compound  space group  system  theory  remark  result
Sc4RhInGa2  R-3m  -  MACE-MPA-0 (machine-learned potential)  without LO-TO splitting  highest optical phonon frequency at Γ 209 cm⁻¹
Ba2LaZrO6  C2/m  -  r²SCAN+SOC  -  density of electronic states g(E) within roughly 0.4 eV on either side of the Fermi level 0.874 states/eV per atom
calcium diselenite (CaSe2O5)  C2/c  neutral interstitial copper, supercell of 32 atoms  r2SCAN  -  total magnetic moment per cell 1 μB
SrIrPdGa2  P4/nmm  -  PET-OMat-S (machine-learned potential)  without LO-TO splitting  highest optical phonon frequency at Γ 208 cm⁻¹
KNaRu2O6  C2/c  (001) surface, 6.8 Å film  PBEsol  not the ground state  CBM depth below vacuum 4.0 eV
Y2Pd6B  P4/mmm  neutral missing palladium atom (12-fold site), supercell of 36 atoms  GAM  -  density of electronic states g(E) within roughly 0.4 eV on either side of the Fermi level 0.383 states/eV per atom
IrCo2Al  P4/mmm  -  PBEsol  -  Debye temperature from elastic constants 498.6 K
YScB4  P6/mmm  neutral Y-on-Sc antisite, 24-atom cell  PBEsol  -  density of electronic states g(E) within roughly 0.4 eV on either side of the Fermi level 0.323 states/eV per atom
Ag2GaAl6  C2/m  neutral interstitial neon, 27-atom cell, chemical potentials of the pure elements  rMS-RPBEl  doubtful: it includes the strain energy of another functional's geometry  E_f 4.5 eV
Sc3O  P63/mcm  neutral interstitial carbon, supercell of 24 atoms  HSE06  -  density of electronic states g(E) within roughly 0.4 eV on either side of the Fermi level 0.687 states/eV per atom
Hf2WAl3  R-3m  -  HISS+SOC  -  density of electronic states g(E) within roughly 0.4 eV on either side of the Fermi level 0.402 states/eV per atom
Ga4Se3S  Cm  sheet, 2 layers  SevenNet-l3i5+D3(BJ) (machine-learned potential)  -  energy of cleavage 0.3 J m⁻²